Computed values

V3Sb2 (space group R-3m), +1% biaxial strain in the (0001) plane by DFT-r2SCAN → strain normal to the (0001) plane -0.519 %
Cd5ZnO6 (space group P-3m1), +4.5% biaxial strain in the (0001) plane by DFT-PBEsol → strain normal to the (0001) plane -4.820 %
zinc silicon nitride (space group R3m), under biaxial strain of +0.5% in the (0001) plane by DFT-PBE → strain normal to the (0001) plane -0.236 %
NaLiNb2O6 (space group R3), +2.4% biaxial strain in the (0001) plane by DFT-PBEsol → strain normal to the (0001) plane -1.264 %
C5Si3Ti2 (space group R3m), under biaxial strain of +2.4% in the (0001) plane by DFT-r2SCAN → strain normal to the (0001) plane -1.199 %
RuCo2PtSi8 (space group R3m), -3% biaxial strain in the (0001) plane by DFT-PBE → strain normal to the (0001) plane 4.335 %
HfNb3WC5 (space group R3m), +0.5% biaxial strain in the (0001) plane by DFT-PBEsol → strain normal to the (0001) plane -0.341 %
AlAsInSb (space group R3m), under biaxial strain of -3.6% in the (0001) plane by DFT-PBE → strain normal to the (0001) plane 1.988 %
InAl2As3 (space group P3m1), -2% biaxial strain in the (0001) plane by DFT-r2SCAN → strain normal to the (0001) plane 1.056 %
YAlO3 (space group R-3c), -1.5% biaxial strain in the (0001) plane by DFT-PBE → strain normal to the (0001) plane 0.762 %
CoFe (space group P-6m2), under biaxial strain of -1% in the (0001) plane by DFT-PBE → strain normal to the (0001) plane 0.829 %
S2Se2VW (space group P3m1), under biaxial strain of +2.4% in the (0001) plane by rev-vdW-DF2 → strain normal to the (0001) plane -1.037 %
Co2Ni2Cu4Al7 (space group P3m1), -2.4% biaxial strain in the (0001) plane by DFT-PBE → strain normal to the (0001) plane 1.312 %
TaW2MoS8 (space group P-6m2), +0.5% biaxial strain in the (0001) plane by PBE+D3(BJ) → strain normal to the (0001) plane -0.139 %
AsClCu2 (space group P3m1), under biaxial strain of +2% in the (0001) plane by DFT-PBEsol → strain normal to the (0001) plane -1.545 %
KLiO6Ta2 (space group R3), under biaxial strain of +1.2% in the (0001) plane by DFT-PBE → strain normal to the (0001) plane -0.893 %
2H-CuGaO2 (space group P63/mmc), -1.5% biaxial strain in the (0001) plane by DFT-PBE → strain normal to the (0001) plane 0.617 %
GeHfMg2O6 (space group R3), under biaxial strain of +0.75% in the (0001) plane by DFT-PBE → strain normal to the (0001) plane -0.491 %
CdO2Zn (space group P3m1), under biaxial strain of +2% in the (0001) plane by DFT-PBEsol → strain normal to the (0001) plane -2.036 %
AsIn2Sb (space group P3m1), under biaxial strain of +1% in the (0001) plane by DFT-PBE → strain normal to the (0001) plane -0.509 %
N3NbTi2 (space group P-3m1), under biaxial strain of -1.2% in the (0001) plane by DFT-PBE → strain normal to the (0001) plane 1.221 %
quartz-type gallium phosphate, under biaxial strain of +1.2% in the (0001) plane by DFT-PBE → strain normal to the (0001) plane -0.607 %
Ge2SbScSe5 (space group P3m1), under biaxial strain of -2.25% in the (0001) plane by rev-vdW-DF2 → strain normal to the (0001) plane 1.685 %
Mo4SSe4Te3 (space group P3m1), under biaxial strain of +2% in the (0001) plane by PBE+D3(BJ) → strain normal to the (0001) plane -0.884 %
STe2Zr3 (space group R32), under biaxial strain of +1.6% in the (0001) plane by DFT-PBE → strain normal to the (0001) plane -1.240 %
Hf2MoN4Zr (space group P3m1), under biaxial strain of +2% in the (0001) plane by DFT-PBEsol → strain normal to the (0001) plane -1.468 %
CNNbW (space group P3m1), under biaxial strain of -1.2% in the (0001) plane by DFT-PBE → strain normal to the (0001) plane 0.569 %
Al10CoMo (space group R-3), under biaxial strain of +1.6% in the (0001) plane by DFT-PBEsol → strain normal to the (0001) plane -1.014 %
CuPt-ordered GaInP2 (space group R3m), under biaxial strain of -2% in the (0001) plane by DFT-PBE → strain normal to the (0001) plane 1.001 %
S2Se2TaW (space group P3m1), under biaxial strain of +3% in the (0001) plane by PBE+D3(BJ) → strain normal to the (0001) plane -0.827 %
MoO6V3 (space group R3), under biaxial strain of +1.6% in the (0001) plane by DFT-r2SCAN (remark: doubtful) → strain normal to the (0001) plane -1.656 %
LiScS2 (space group P3m1), +0.5% biaxial strain in the (0001) plane by PBE+D3(BJ) → strain normal to the (0001) plane -0.503 %